A neutral I vacancy (14-fold site) in InPb2I5 (space group Fmmm) (32-atom cell) was studied in HSE06, where its computed largest energy gap near the Fermi level equals 2.467 eV and its computed energy gap between occupied and unoccupied states equals 0.000 eV.

Within PBEsol, L12 trinickel silicide is found to have an electronic DOS in a window of about ±0.4 eV centered on the Fermi energy of 0.623 states/eV per atom.